First-principles data

crystal & space group & system & lab value & functional & remark & result \\
\hline
post-perovskite calcium iridate & - & under 12 GPa & - & PBE & - & spin polarization near the Fermi level -9.23 % \\
vanadium ditelluride (VTe$_{2}$) & - & two-dimensional (2D) nanosheet & - & WC & - & spin polarization near the Fermi level -22.77 % \\
Mn2Co4SiSb & R-3m & - & - & LDA & doubtful & spin polarization near the Fermi level -26.95 % \\
H2CoO2 & P-3m1 & +1.6% biaxial strain in the (0001) plane & - & r2SCAN+rVV10 & - & spin polarization near the Fermi level -100 %; max. atomic spin moment m$_{s}$ 2.707 Bohr magnetons; strain energy 2.258 meV per atom; ⟨σ$_{∥}$⟩ (tension positive) 2.778 GPa \\
rock-salt nickel(II) oxide & - & - & ordered moment = 2 μB (rock salt, for Ni) & PBEsol & not the ground state; doubtful & spin polarization near the Fermi level -16.85 %; max. atomic spin moment m$_{s}$ 0.568 Bohr magnetons \\
B2 CoTi & Pm-3m & - & - & PBEsol & doubtful & spin polarization near the Fermi level 18.96 % \\
TaVNb$_{2}$S$_{8}$ & - & two-dimensional (2D) nanosheet, biaxial strain ε$_{∥}$ = -1.2% & - & PBE & doubtful & spin polarization near the Fermi level 30.22 % \\
Li3Fe3NbO8 & R-3m & - & - & PBE & doubtful & spin polarization near the Fermi level -76.28 % \\
MnGaGe & P4/nmm & (100) biaxial strain, ε = -1% & - & PBE & doubtful & spin polarization near the Fermi level -40.28 % \\
BaSrTiRuO$_{6}$ & P4mm & (110) biaxial strain, ε$_{∥}$ = -2.25%, ε$_{⊥}$ = 0 & - & vdW-DF2 & doubtful & spin polarization near the Fermi level 9.07 %; max. atomic spin moment m$_{s}$ 0.239 Bohr magnetons \\
Sr2MnNiO6 & P4/mmm & - & - & revPBE & doubtful & spin polarization near the Fermi level 50.65 % \\
Na$_{2}$ZnVO$_{4}$ & P-6m2 & - & - & PW91 & doubtful & spin polarization near the Fermi level -13.81 %; max. atomic spin moment m$_{s}$ 0.216 Bohr magnetons \\
Hf$_{2}$Nb$_{2}$CrN$_{5}$ & R3m & (0001) biaxial strain, ε$_{∥}$ = -4.5%, ε$_{⊥}$ = 0 & - & PBEsol & doubtful & spin polarization near the Fermi level -7.30 % \\
MoTiS$_{3}$Te & P3m1 & - & - & LDA & doubtful & spin polarization near the Fermi level 22.42 % \\
BaCaVO$_{4}$ & I4mm & (100) biaxial strain, ε = -1.5% & - & PBE & - & spin polarization near the Fermi level 85.28 %; max. atomic spin moment m$_{s}$ 0.888 Bohr magnetons \\
HfVTi$_{2}$O$_{8}$ & Cmm2 & (100) biaxial strain, ε = -1% & - & PBEsol & doubtful & spin polarization near the Fermi level 92.89 %; strain energy 4.196 meV per atom \\
Ce2TiAlO6 & P4/mmm & - & - & PBEsol & - & spin polarization near the Fermi level 97.80 %; max. atomic spin moment m$_{s}$ 1.042 Bohr magnetons \\
Fe2CoPd & P4/mmm & on the lattice of Fe2CoNi & - & LDA & doubtful & spin polarization near the Fermi level -0.97 % \\
Sc2MnS4Cl2 & I4/mmm & - & - & PBE & doubtful: the average over energy may be far from the value at the Fermi level itself, and can even change the other way & spin polarization near the Fermi level 93.83 % \\
SrCaRu$_{2}$O$_{6}$ & P4/mmm & - & - & PBEsol & - & spin polarization near the Fermi level 9.01 %; G$_{Hill}$ 72.14 GPa; polycrystalline Young's modulus (Hill) 191.8 GPa; elastic stiffness constant C$_{11}$ 332.6 GPa; elastic stiffness constant C$_{12}$ 130.1 GPa; elastic stiffness constant C$_{13}$ 112.5 GPa \\
VSnSe$_{4}$ & - & two-dimensional (2D) nanosheet, uniaxially strained in-plane by +2%, normal to a shortest lattice vector, remaining dimensions unchanged & - & PBE & doubtful & spin polarization near the Fermi level 49.30 %; max. atomic spin moment m$_{s}$ 0.850 Bohr magnetons \\
Fe$_{3}$Ni$_{6}$GeSi$_{2}$ & P-3m1 & - & - & PBEsol & - & spin polarization near the Fermi level -51.98 %; max. atomic spin moment m$_{s}$ 2.672 Bohr magnetons \\
Ba$_{2}$CuMoSe$_{6}$ & I4/m & - & - & LDA & - & spin polarization near the Fermi level 73.65 %; max. atomic spin moment m$_{s}$ 0.941 Bohr magnetons \\
TiVO$_{4}$ & P2 & - & - & PBE & doubtful: the average over energy may be far from the value at the Fermi level itself, and can even change the other way & spin polarization near the Fermi level 75.07 % \\
bismuth manganite (BiMnO$_{3}$) & P4mm & - & BiMnO3 (monoclinic perovskite, C2): ordered moment = 3.2 μB (for Mn, 20 K, neutron powder diffraction) & LDA & - & spin polarization near the Fermi level 67.71 %; max. atomic spin moment m$_{s}$ 3.784 Bohr magnetons \\
lithium iron(III) oxide (LiFeO$_{2}$) & P6$_{3}$mc & - & LiFeO2 (tetragonal, I41/amd): ordered moment = 4.5 μB (for Fe, 77 K) & PBE & not the ground state & spin polarization near the Fermi level 14.04 %; max. atomic spin moment m$_{s}$ 3.842 Bohr magnetons \\
PtNiCo$_{3}$ & P3m1 & keeping the PtNiAl$_{3}$ lattice & - & PBEsol & - & spin polarization near the Fermi level -81.17 %; max. atomic spin moment m$_{s}$ 1.958 Bohr magnetons \\
Ag$_{2}$CuTi & P4/mmm & under 16 GPa & - & PBEsol & - & spin polarization near the Fermi level 42.48 % \\
MgCoTe$_{2}$ & P-4m2 & - & - & revPBE & not the ground state; doubtful & spin polarization near the Fermi level -30.62 %; G$_{Hill}$ 13.50 GPa; polycrystalline Young's modulus (Hill) 36.16 GPa; elastic stiffness constant C$_{11}$ 61.93 GPa; elastic stiffness constant C$_{12}$ 21.06 GPa; elastic stiffness constant C$_{13}$ 30.69 GPa \\
SbVSe$_{4}$ & - & two-dimensional (2D) nanosheet & - & PBEsol & doubtful & spin polarization near the Fermi level 35.52 % \\
MnFeCo6 & P4/mmm & -1.2% biaxial strain in the (100) plane & - & PBEsol & doubtful & spin polarization near the Fermi level 36.77 %; strain energy -0.116 meV per atom \\
TaV$_{2}$MoSe$_{6}$ & R3 & (0001) biaxial strain, ε = +1.5% & - & revTPSS & doubtful: the average over energy may be far from the value at the Fermi level itself, and can even change the other way & spin polarization near the Fermi level 14.68 % \\